hafnon (HfSiO₄), oxygen vacancy defect (VO), charge -3, spin 1/2, about Cs symmetry, nucleus: Hf with 6 O at 2.20 to 2.74 Å, 1 Si at 2.53 Å and 1 Hf at 3.06 Å, with the most spin
functional: PBEsol on HSE06 geometries
remark: the state is in doubt
net spin on the atom (in its Voronoi cell): 0.322 electrons

Pd7Se2 (space group P21/c), r2SCAN structure, axes b < a < c
functional: LAK
mean Fermi velocity: 3.06 ×10⁵ m/s

Si(100)-(2×1), with one H on each dimer atom, etch step F2(g) → F (on a further Si) + F (on a further Si), with the surface's Si-Si parted (the first reaction of F2 near the C-Si dimer bond of (*Si)2(*SiH)CH; C in place of the reacting Si atom), 1.18 nm² cell
functional: rev-vdW-DF2//r2SCAN+rVV10
remark: not checked against measurements
reaction energy (from the separated reactants to the product): -7.43 eV

the gas-phase dissociative ionization e⁻ + SnBr2I → SnBr2 + I⁺ + 2 e⁻
functional: PBE0-D3(BJ)//ωB97X-D3(BJ)
remark: not checked against measurements
thermochemical threshold energy at 0 K: 11.36 eV

SiCl₂ on Si-terminated Mo₃Si(110)
functional: RPBE//rev-vdW-DF2
remark: the same calculation in rev-vdW-DF2 missed its lab check on binding energies
harmonic free energy of adsorption at 10 Pa (200 °C): -0.32 eV
harmonic free energy of adsorption at 10 Pa (300 °C): -0.06 eV
harmonic free energy of adsorption at 10 Pa (400 °C): 0.20 eV

CH₂C on Si-terminated CoSi₂(111)
functional: rev-vdW-DF2
net Bader charge on the adsorbate: -0.89 e
work function change on adsorption (one adsorbate per 1.12 nm²): -0.22 eV
highest harmonic wavenumber of the adsorbate: 3067 cm-1

intermediate in the aqueous cleavage of the Si-N bond of SiH3-NHSiH3 (a cluster model of hydrogen-rich nitride or polysilazane) by HF2⁻, 3 further explicit waters, etchant at 1 mol/L, associative path; at this point: adduct
functional: ωB97M-V/SMD//B3LYP-D4
Si-N Wiberg bond order (bond to the leaving group): 0.36
intrinsic atomic orbital charge on the central Si: 1.04 e
intrinsic atomic orbital charge on the leaving N: -0.96 e
Si-F Wiberg bond order (new bond): 0.47

(100)-oriented orthorhombic Hf₀.₅Zr₀.₅O₂ on amorphous SiO₂, Hf atom (bonded to 5 O at 1.94 to 2.32 Å and 1 Zr at 3.38 Å; 1.8 Å from the defect's centre; 1.5 Å into the orthorhombic Hf0.5Zr0.5O2 from the interface) at an O vacancy (charge -2; 1.8 Å into the orthorhombic Hf0.5Zr0.5O2 from the interface) in a stack
functional: r2SCAN ΔSCF on HSE06 geometries
remark: atoms' shifts narrowly missed their lab check; one small model of the interface; the alloy is an ordered stand-in; the frozen core made Hf's shifts 21% too large in test molecules
core-level Hf 4f binding-energy shift (relative to the same atom without the defect): -1.91 eV